First-principles data

## Cu at the Σ3 (111)[1-10] symmetric tilt grain boundary (coherent twin) in fcc Ir, 1.3 solute atoms per nm²
RPBE results
remark: the same calculation in r2SCAN missed its lab check
segregation energy at the most favorable segregation site, referenced to the lowest-energy bulk Ir site (negative means segregation is favorable): -0.20 eV